DFT results

Compound & Space group & Case & Method & Result \\
\hline
InGa3P3Sb & R3m & - & HSE & volume 23.7 Å³ per atom \\
Pt6GaSb & Fm-3m & - & SG4 & Poisson's ratio (Hill average) 0.374; longitudinal speed of sound in a polycrystal 4.250 km/s; transverse speed of sound in a polycrystal 1.905 km/s; elastic Debye temperature 256.8 K \\
B2Al5As4Sb3 & R3m & - & HSE & volume 22.6 Å³ per atom \\
MgCd2S3 & P3m1 & +3.6% biaxial strain in the (0001) plane & PET-OMAD-S (machine-learned potential) & energy relative to the unstrained cell 17.91 meV/atom; mean in-plane stress, positive in tension 3.336 GPa \\